Calculated properties

La$_{4}$PdO$_{7}$(20-1) slab (space group C2/m, #12), O-terminated, with La beneath by r²SCAN → outer atoms move out from slab middle (O) -0.11 Å
CaSiP$_{2}$(101) slab (space group I-42d, #122), terminated by a half-occupied layer of P, with Ca beneath by r²SCAN → outer atoms move out from slab middle (P) 0.18 Å
CuMg$_{5}$O$_{6}$(131) slab (space group C2/m, #12), CuMg$_{5}$O$_{6}$-terminated, with CuMg$_{5}$O$_{6}$ beneath by r²SCAN → outer atoms move out from slab middle (Mg) -0.01 Å, outer atoms move out from slab middle (O) 0.05 Å, outer atoms move out from slab middle (Cu) 0.11 Å
La$_{2}$YSi$_{2}$(100) slab (space group P4/mbm, #127), La-terminated, with Si beneath by r²SCAN → outer atoms move out from slab middle (La) -0.03 Å